Q: What does HISS give for interstitial H in HfZrO4 (Pc) (net spin 0 μB at charge +1 and 1 μB at charge 0) (remark: one charge is never the lowest (negative U); the host also self-traps holes; such values missed their lab check)?
A: The photoluminescence linewidth at 0 K for recombination of a valence-band hole with the defect in charge state 0 is 0.64 eV.

Task: estimate the r2SCAN + Boltzmann transport with a constant mean free path result for B2 PdAl (r2SCAN structure) (remark: this method missed its lab check).
Answer: n_H(295 K) from the magnitude of the mean Hall coefficient 9.46 ×10²² cm⁻³ and Hall mobility at 295 K divided by the mean free path in nm 0.813 cm² V⁻¹ s⁻¹

Q: What does r2SCAN+rVV10//rev-vdW-DF2 give for the reaction of gaseous TiCl4 with 4 SiH2I2(g) to give solid TiSi2, 2 SiCl2(g) and 8 HI(g) (remark: this method missed its lab check, putting depositions too far uphill)?
A: The ΔE_rxn (electronic) is 8.80 eV, the ΔG_rxn (200 °C, each gas at 1 bar) is 5.33 eV, the ΔG_rxn (300 °C, each gas at 1 bar) is 4.70 eV and the ΔG_rxn (400 °C, each gas at 1 bar) is 4.06 eV.

Q: What does rev-vdW-DF2 give for the band of the scissor of PH2 bonded to Ge (one mode per cell) at the reacting site after the step PH3(g) → PH2* + H* (at two bonded surface atoms (bare Ge and bare Ge)) on otherwise H-covered Ge(110) (1.4 nm² cell) (remark: the product may have lower forms)?
A: The ω_harm is 1044 cm⁻¹.

Q: What does CCSD(T)//ωB97X-D3(BJ) give for the gas-phase dissociative electron attachment e⁻ + AsH2(NHMe) → AsH2⁻ + NHMe (remark: not checked against measurements)?
A: The thermochemical threshold at 0 K is 1.29 eV.

Task: estimate the HISS + transition-state theory with a kT/h prefactor result for a regular O atom near the interface of amorphous HfO2 on amorphous In3GaZn2O8 (4.0 Å into the amorphous In3GaZn2O8 from interface 1, total charge +1, reaction: O-H → H on another O, sought towards the channel's middle) (remark: one path at one site in one model; not checked against measurements).
Answer: log₁₀ of the forward reaction rate (s⁻¹) including zero-point energy at 125 °C 10.2 and log₁₀ of the forward reaction rate (s⁻¹) including zero-point energy at 400 °C 11.6

Q: What does scalar-relativistic r2SCAN give for an isolated pair of neutral Ar and Lu atoms (lowest electronic state found, classical scattering by the repulsive part of the potential, Lu striking Ar at rest, by laboratory energy) (remark: not checked against measurements)?
A: The nuclear stopping cross section at 538 eV is 699 eV Å², the nuclear stopping cross section at 1614 eV is 1260 eV Å², the nuclear stopping cross section at 5380 eV is 2210 eV Å² and the nuclear stopping cross section at 16140 eV is 3450 eV Å².

Task: estimate the r2SCAN on r2SCAN+rVV10 geometries result for a free-standing (101) film of 5 cation layers cut from polar orthorhombic (Pmn21) HfO2 (indexed on a 3.4 × 5.1 × 3.8 Å cell, bare, faces named by its polarization as cut) (remark: not checked against measurements; the film left that phase as it relaxed, and what it became depends on the search).
Answer: slab energy in excess of the bulk crystal divided by the total area of both surfaces 1.459 J m-2, excess energy over the monoclinic bulk crystal (space group P21/c) 601.1 meV per cation and difference in vacuum energy level, positively poled face minus negatively poled face -0.04 eV

Task: estimate the DFT-PBEsol result for TiO2 (rutile phase, 8-f.u. supercell, 2 Ti replaced with Te) (one quasi-random cell, stress-free, space group Cm, the ideal rutile cell's axes a ≤ b) (remark: not checked against measurements; the cell is polar, so this may be a frozen ferroelectric's response; undoped rutile TiO2 comes out much too soft; includes local shifts around the defects).
Answer: formal-charge ionic polarization 25.0 μC/cm2

Q: What does HSE06 on r2SCAN geometries give for a Ga atom (neighbours O at 1.82, 1.87, 1.90 and 1.90 Å; nearest metal Ga at 2.99 Å; 5.39 Å from the defect) at an O vacancy holding one H (charge 0; as H on metal; the missing O was bonded to 1 In and 3 Ga; nearest metals Ga at 2.1 Å, In at 2.1 Å, Ga at 2.3 Å, Ga at 2.4 Å and Ga at 3.3 Å) in amorphous oxide of In and Ga in the atomic ratio 1:2 (remark: a learned potential made the glass; this form is never the stable one in HSE06)?
A: The s-orbital spin population in the atom's PAW sphere is 0.004 electrons, the on-site p spin magnetisation within the PAW radius is 0.005 electrons and the d-orbital spin population in the atom's PAW sphere is 0.001 electrons.

Q: What does DFT (r2SCAN) give for a Zn atom (bonded to 4 O; 3.28 Å from the defect) at interstitial H (charge -1; as a hydroxyl; nearest metals Zn at 2.6 Å, In at 2.7 Å, In at 2.7 Å, In at 2.8 Å and Zn at 3.0 Å) in amorphous multicomponent oxide with In, Ga and Zn cations in a mole ratio of 2:1:2 (remark: such values missed their lab check; a learned potential made the glass; metals trap two of the electrons, and in HSE06 such forms are almost never as stable as charge +1; includes a lasting rearrangement of the glass)?
A: The ⁶⁷Zn NMR quadrupolar coupling parameter C_Q is 31.4 MHz and the η (EFG) is 0.48.

Task: estimate the transition-state theory on r2SCAN+rVV10 result for the reaction MoO2Cl2 → MoO2Cl* + Cl* at a full inhibitor layer of 3-hexyne (bound by hexyne → C6H9* + ½ H2; 3.4 per nm²) on bare W(110) surface (1.48 nm² cell, gas at 10 Pa) (remark: not checked against measurements; from a constrained structure, not a true saddle; the product can fall back, so it assumes a further step that takes 1 s; the top may be a constrained point on the way into the layer; with estimated vibrations).
Answer: log10(r_net / s⁻¹) per site at 250 °C, competing reactions neglected -0.6, log10(r_net / s⁻¹) per site at 400 °C, competing reactions neglected -0.8 and log10(r_net / s⁻¹) per site at 550 °C, competing reactions neglected -3.0

Q: What does HSE06 on r2SCAN geometries give for a Zn atom (bonded to 4 O; 3.07 Å from the defect) at an O vacancy holding two H (charge +2; as one H on metal and a hydroxyl; the missing O was bonded to 1 In, 1 Ga and 2 Zn; nearest metals Ga at 1.7 Å, Zn at 2.1 Å, Zn at 2.3 Å, In at 2.8 Å and Ga at 3.5 Å) in amorphous multicomponent oxide with In, Ga and Zn cations in a mole ratio of 1:3:2 (remark: such values missed their lab check; a learned potential made the glass)?
A: The ⁶⁷Zn NMR quadrupolar coupling parameter C_Q is 33.3 MHz.

Q: What does B3LYP-D4/C-PCM with 12 explicit outer waters give for [Ge(C2H3O2)(OH)5]2- in aqueous media (octahedral, singlet, ligand bound by 1 carboxyl O; ligand, in any protonation state: acetate)?
A: The mean length of the Ge–O bonds to the ligand's carboxyl donors is 2.070 Å, the average Ge–OH bond length is 1.894 Å, the hydrogen-bond number N_HB (donor: solute, acceptor: outer waters) is 1 and the number of hydrogen bonds accepted from outer-sphere water molecules is 10.

Q: What does rev-vdW-DF2 give for Al(CH3)2Cl adsorbed on Al/Ni-terminated NiAl(110) precovered with 12.8 Al per nm² (0.94 nm² cell) (remark: this method missed its lab check on clean surfaces)?
A: The E_ads (negative if bound) is -1.20 eV and the adsorption energy penalty vs. the clean surface (positive = weaker binding) is -0.04 eV.

Q: What does ωB97M-V//ωB97X-D3(BJ) give for the gas-phase dissociative electron attachment e⁻ + SnH2(py) → SnH(py)⁻ + H (py: pyridine) (remark: not checked against measurements; a ground state's spin is unsure; spin-contaminated)?
A: The thermochemical threshold at 0 K is 2.07 eV.